Computed values

With HSE06, we obtain for F on O's site next to a vacancy of Al in α-Al2O3 [R-3c] (charge 0, spin 1, about C1 symmetry) a net spin on all the Al atoms of -0.03 electrons, a net spin on all the F atoms of 0.00 electrons and a net spin on all the O atoms of 2.02 electrons. With DD-PBE0 on HSE06 geometries, we obtain for a defect pair of an Al monovacancy and a C-for-N substitution in aluminum nitride (net charge -1, electron spin 1/2, roughly Cs local symmetry) (remark: this charge is never the stable one) a net spin on all the Al atoms of 0.00 electrons, a net spin on all the C atoms of -0.03 electrons and a net spin on all the N atoms of 1.03 electrons.